PtSe4Sn [C2/m] was studied in r²SCAN+rVV10, where its calculated band gap equals 0.73 eV.
CdPb2SnTe4 [R3m] was studied in TPSS, where its electron effective mass equals 0.17 m_e.
HfOZr2 [C2] (at a pressure of 6 GPa) was studied in DFT-PBEsol, where its density of states within about 0.2 eV of the Fermi level equals 0.620 states/eV per atom.
Ca2O7Ta2 [Fd-3m] (biaxially strained by +2% in the (001) plane, cell otherwise fixed) was studied in DFT-HSE06, where its calculated band gap equals 3.70 eV.
Pd2Ag [I4/mmm] was studied in rMS-RPBEl, where its volume equals 15.5 Å³/atom.
CoH6Rb3 [Fm-3m] was studied in DFT-r2SCAN, where its shear modulus (Hill average) equals 16.36 GPa, its Young's modulus (Hill average) equals 40.62 GPa, its elastic constant C11 equals 53.41 GPa, its elastic constant C12 equals 12.60 GPa and its elastic constant C44 equals 14.11 GPa.
Within DFT-HSE06, FeMgPd6 [P4/mmm] (+2% (001) biaxial strain) is found to have a magnetic moment of 0.60 μB/atom.
ordered CdS0.25Se0.75 [Cmmm] was studied in DFT-r2SCAN, where its density equals 6.654 g/cm³, its mean distance to the nearest neighbour equals 2.802 Å, its lattice constant a equals 7.977 Å, its lattice constant b equals 11.27 Å, its lattice constant c equals 3.989 Å and its mean distance from the Cd site to its 6 nearest neighbours equals 2.820 Å.
Within PET-OMat-S (machine-learned potential), FeO6Ti3 [Cmc2_1] is found to have a lowest optical phonon at the zone centre (negative if imaginary) of 77.02 cm⁻¹.
V2ReS6 [Cm] was studied in r²SCAN+D3(BJ), where its density of states within about 0.2 eV of the Fermi level equals 0.406 states/eV per atom, its shear modulus (Hill average) equals 40.22 GPa, its Young's modulus (Hill average) equals 98.35 GPa and its Poisson's ratio (Hill average) equals 0.223.
CdCuGaS3 [Cm] (ordering with P1 symmetry, 57% of pairs unlike) was studied in DFT-HSE06, where its calculated band gap equals 1.51 eV.
Within DFT (LDA), ordered CdS0.5Se0.5 [R3m] is found to have a volume of 20.8 Å³/atom.